ZrSnPt3Se10 (P3m1), at 3 GPa | r²SCAN+D3(BJ) | a: 3.732 Å | lattice parameter c: 26.50 Å | ρ_calc: 8.235 g/cm^3 | ⟨d_NN⟩: 2.571 Å | shortest Sn–X distance (X in the first shell): 2.672 Å | maximum first-shell Sn–neighbour separation r_max: 2.683 Å